Computed values

r2SCAN with HSE06 band edges gives the aluminum self-interstitial (Al(i)) in monoclinic aluminium niobate (remark: further charges may be stable) a ZPL energy for hole capture by the +1 charge state of 3.43 eV, a lattice reorganization energy λ (h⁺ capture, initial q = +1) of 1.26 eV, an avg. phonon energy (h⁺ capture at q = +1) of 61 meV, a lower-bound Huang-Rhys factor for capture of a hole by the defect with charge +1 of 20.7, a classical activation barrier to radiationless hole capture at a centre of charge +1 of 0.93 eV and an emission peak energy for radiative hole capture in charge state +1 of 2.17 eV. r2SCAN+rVV10 with HSE06 band edges gives Zn(N3)2 (P21/c) a p-type Fermi-level pinning energy relative to the valence band maximum of 2.98 eV and an n-type pinning energy below the conduction band minimum of 1.77 eV.